First-principles data

We ran LDA on AgTiZr (P4/nmm, No. 129) and found that its mean atomic volume is 17.9 A^3/atom. When PtTiZr₂S₈ (P2/m, No. 10) is calculated with MACE-MPA-0+D3(BJ) (machine-learned potential), the mean atomic volume is 20.4 A^3/atom.